Calculated properties

## the gas-phase oxidative addition RhH(CO)3 + HI → RhH2I(CO)3
CCSD(T)//ωB97X-D3(BJ) results
remark: the same calculation in ωB97M-V missed its lab check on transition metals' reaction enthalpies; the path may end in a higher isomer of the product
enthalpy change of the reaction at 298 K: -85.2 kJ mol⁻¹

## gas-phase silylation WH2Cp2 + Si2H6 → WH(SiH3)Cp2 + SiH4
PBE0-D3(BJ)//ωB97X-D3(BJ) results
remark: not checked against measurements
enthalpy change of the reaction at 298 K: -30.9 kJ mol⁻¹

## gas-phase reaction HF + Si(NH2)(OSiH3)3 → NH3 + SiF(OSiH3)3, second reactant: a molecular model of an amino group on oxide; surface modeled: silicon oxynitride
r2SCAN-D4//ωB97X-D3(BJ) results
remark: not checked against measurements
enthalpy change of the reaction at 298 K: -86.1 kJ mol⁻¹

## homogeneous gas-phase protolytic reaction between WOF4 and HI producing WOF3I and HF
PW6B95-D3(BJ)//ωB97X-D3(BJ) results
remark: the same calculation in ωB97M-V missed its lab check on transition metals' reaction enthalpies
enthalpy change of the reaction at 298 K: 33.0 kJ mol⁻¹

## gas-phase reaction Zn(NEtMe)2 + HF → ZnF(NEtMe) + HNEtMe
ωB97M(2)//PBE0-D3(BJ) results
remark: not checked against measurements
reaction enthalpy ΔH_r at T = 298 K: -50.9 kJ mol⁻¹

## gas-phase addition pathway from MoO2I2 + CH3OH to Mo(OHCH2O)(OH)I2
CCSD(T)//ωB97X-D3(BJ) results
remark: not checked against measurements
enthalpy change of the reaction at 298 K: 46.0 kJ mol⁻¹

## the gas-phase reaction Al(N(CH3)2)2F → AlH(N(CH3)2)F + CH3NCH2
r2SCAN+rVV10//PBE0-D3(BJ) results
remark: not checked against measurements
reaction enthalpy Δ_rH at T = 298 K: 170.9 kJ mol⁻¹

## gas-phase reaction SiBr3N(CH3)2 → SiBr2N(CH3)2 + Br
ωB97M(2)//PBE0-D3(BJ) results
remark: not checked against measurements
reaction enthalpy Δ_rH at T = 298 K: 380.6 kJ mol⁻¹

## gas-phase ligand exchange between RuOF4 and Si2H6 to form RuH(O)F3 and SiH3SiH2F
PBE0-D3(BJ)//ωB97X-D3(BJ) results
remark: not checked against measurements; a species has a lower, rearranged form
enthalpy change of the reaction at 298 K: -145.8 kJ mol⁻¹

## gas-phase reaction MoH2Cp2 + SiH3OH → MoH(OSiH3)Cp2 + H2, second reactant: a molecular model of a lone silanol, in its smallest model; surface modeled: silica
PBE0-D3(BJ)//ωB97X-D3(BJ) results
remark: not checked against measurements
enthalpy change of the reaction at 298 K: 12.2 kJ mol⁻¹

## the gas-phase reaction SiH3I → SiH2 + HI
ωB97M(2)//PBE0-D3(BJ) results
reaction enthalpy ΔH_r at T = 298 K: 303.0 kJ mol⁻¹

## gas-phase reaction SiBrI3 → SiBrI + I2
rev-vdW-DF2//PBE0-D3(BJ) results
remark: not checked against measurements
reaction enthalpy Δ_rH at T = 298 K: 244.1 kJ mol⁻¹

## gas-phase insertion reaction of SiH2 with WO2Cl2 giving WO2(SiH2Cl)Cl
PBE0-D3(BJ)//ωB97X-D3(BJ) results
remark: the same calculation in ωB97M-V missed its lab check on transition metals' reaction enthalpies
enthalpy change of the reaction at 298 K: -212.3 kJ mol⁻¹

## gas-phase oxidative addition NbCp(CO)3 + H2 → NbH2Cp(CO)3
r2SCAN-D4//ωB97X-D3(BJ) results
remark: the same calculation in ωB97M-V missed its lab check on transition metals' reaction enthalpies
enthalpy change of the reaction at 298 K: -70.7 kJ mol⁻¹

## the gas-phase reaction Al(N(CH3)2)2(CH3O) → Al(N(CH3)2)2 + CH3O
ωB97M(2)//PBE0-D3(BJ) results
remark: not checked against measurements
reaction enthalpy Δ_rH at T = 298 K: 477.1 kJ mol⁻¹

## the gas-phase reaction HF + Si(CH3)(OSiH3)3 → CH4 + SiF(OSiH3)3, second reactant: a molecular model of a methyl; surface modeled: a low-k organosilicate
PBE0-D3(BJ)//ωB97X-D3(BJ) results
remark: not checked against measurements
enthalpy change of the reaction at 298 K: -136.7 kJ mol⁻¹

## the gas-phase reaction Al(C2H5)2Cl → AlH(C2H5)Cl + C2H4
rev-vdW-DF2//PBE0-D3(BJ) results
remark: the same calculation in ωB97M-V missed its lab check
reaction enthalpy Δ_rH at T = 298 K: 116.9 kJ mol⁻¹

## gas-phase reaction TiCp(NMe2)3 + HF → TiF(NMe2)3 + CpH
PBE0-D3(BJ) results
remark: not checked against measurements
reaction enthalpy ΔH_r at T = 298 K: -57.5 kJ mol⁻¹
ΔS of reaction at T = 298 K and p = 1 bar: 50 J/(mol K)

## gas-phase ligand exchange between MoO2F2 and Al(C2H5)3 to form MoO2(C2H5)F and Al(C2H5)2F
PW6B95-D3(BJ)//ωB97X-D3(BJ) results
remark: not checked against measurements
enthalpy change of the reaction at 298 K: -91.0 kJ mol⁻¹

## gas-phase protolysis Ni(CH2CHCH2)Cp + HCl → NiCpCl + CH3CHCH2
PBE0-D3(BJ)//ωB97X-D3(BJ) results
remark: the same calculation in ωB97M-V missed its lab check on transition metals' reaction enthalpies
enthalpy change of the reaction at 298 K: -75.2 kJ mol⁻¹

## gas-phase reaction WCl5 + H2O → WCl4(OH) + HCl
CCSD(T)//PBE0-D3(BJ) results
remark: not checked against measurements; spin-orbit coupling is treated only roughly
reaction enthalpy ΔH_r at T = 298 K: -11.6 kJ mol⁻¹

## the gas-phase reaction ZrCp2(OiPr)2 → ZrCp2H(OiPr) + Me2CO
ωB97M-V//PBE0-D3(BJ) results
remark: not checked against measurements
reaction enthalpy ΔH_r at T = 298 K: 177.0 kJ mol⁻¹
reaction Gibbs free energy at 298 K and 1 bar: 118 kJ mol⁻¹
reaction Gibbs free energy at 500 K and 1 bar: 77 kJ mol⁻¹
reaction Gibbs free energy at 700 K and 1 bar: 36 kJ mol⁻¹

## the gas-phase reaction W(NtBu)2(NMe2)2 + H2 → W(NtBu)2H(NMe2) + HNMe2
ωB97M(2)//PBE0-D3(BJ) results
remark: not checked against measurements
reaction enthalpy ΔH_r at T = 298 K: 55.3 kJ mol⁻¹

## gas-phase oxidative addition of CH4 to Pt(CH3)2 to form PtH(CH3)3
CCSD(T)//ωB97X-D3(BJ) results
remark: the same calculation in ωB97M-V missed its lab check on transition metals' reaction enthalpies; a species has a lower, rearranged form
enthalpy change of the reaction at 298 K: 82.9 kJ mol⁻¹

## gas-phase reaction NiCl2 + NH3 → NiCl(NH2) + HCl
ωB97M-V//PBE0-D3(BJ) results
remark: not checked against measurements
reaction enthalpy ΔH_r at T = 298 K: 83.2 kJ mol⁻¹
reaction Gibbs free energy at 298 K and 1 bar: 80 kJ mol⁻¹
reaction Gibbs free energy at 500 K and 1 bar: 77 kJ mol⁻¹
reaction Gibbs free energy at 700 K and 1 bar: 73 kJ mol⁻¹

## gas-phase reaction SiH3(NSi2H6) + NH3 → SiH2(NH2)(NSi2H6) + H2, NSi2H6: disilylamido
PBE0-D3(BJ) results
reaction enthalpy ΔH_r at T = 298 K: -50.3 kJ mol⁻¹
ΔS of reaction at T = 298 K and p = 1 bar: -18 J/(mol K)

## gas-phase reaction Si5H12 + HF → Si(SiH3)3F + SiH4
PBE0-D3(BJ) results
remark: not checked against measurements
reaction enthalpy ΔH_r at T = 298 K: -65.4 kJ mol⁻¹
ΔS of reaction at T = 298 K and p = 1 bar: 6 J/(mol K)

## the gas-phase ligand exchange MoO2I2 + AlH(CH3)2 → MoH(O)2I + Al(CH3)2I
PW6B95-D3(BJ)//ωB97X-D3(BJ) results
remark: not checked against measurements
enthalpy change of the reaction at 298 K: -22.3 kJ mol⁻¹

## gas-phase reaction Sn(iBu)4 → SnH(iBu)3 + Me2C=CH2
r2SCAN-D4//PBE0-D3(BJ) results
remark: not checked against measurements
reaction enthalpy ΔH_r at T = 298 K: 90.4 kJ mol⁻¹

## gas-phase reaction V(NMe2)4 + H2O → V(NMe2)3(OH) + HNMe2
r2SCAN-D4//PBE0-D3(BJ) results
remark: not checked against measurements
reaction enthalpy ΔH_r at T = 298 K: -28.1 kJ mol⁻¹

## gas-phase reaction Zr(N(CH3)2)4 + HOSiH2OSiH2OH → Zr(OSiH2OSiH2OH)(N(CH3)2)3 + HN(CH3)2, second reactant: a molecular model of a pair of neighbouring silanols; surface modeled: silica
PBE0-D3(BJ)//ωB97X-D3(BJ) results
remark: not checked against measurements; a species has a lower, rearranged form
enthalpy change of the reaction at 298 K: -117.3 kJ mol⁻¹

## gas-phase reaction ZnH(iPr) → Zn + C3H8
r2SCAN-D4//PBE0-D3(BJ) results
remark: not checked against measurements
reaction enthalpy ΔH_r at T = 298 K: -38.8 kJ mol⁻¹